r²SCAN+rVV10 gives RbLiPtBr6 (space group P312) a me* of 5.60 m₀.
r2SCAN meta-GGA predicts that Ba2Zn3Al5 (space group Ibam) has a calculated bandgap of 0.00 eV.